Computed values

Ca4N2S [Cmcm], (001) surface, ending in half a plane of CaS over Ca, from the bulk band edges / r²SCAN / ionization potential: 2.63 eV